r²SCAN+rVV10 gives mercury niobium bromide (HgNbBr₆) (space group C2/m) a mean electron effective mass of 3.00 electron masses.

r²SCAN+U gives magnesium chromium fluoride (MgCrF₅) (space group C2/c) a hole mass (at 2° from the normal to the bc plane) of 5.2 m_e, a hole mass (along b) of 6.9 m_e and a hole mass (at 2° from c) of 13 m_e.

DFT-r2SCAN gives the Sr-Pd-Zn compound SrPd₂Zn₉ (space group I4₁/amd) a width of hyperbolic range of 0.00 eV and a mean interband ε2 from 800 to 2500 nm of 57.

r²SCAN+U+rVV10 gives MnBC₅O₅Cl₂ (space group Fdd2) a net magnetic moment of 0.00 μB per atom.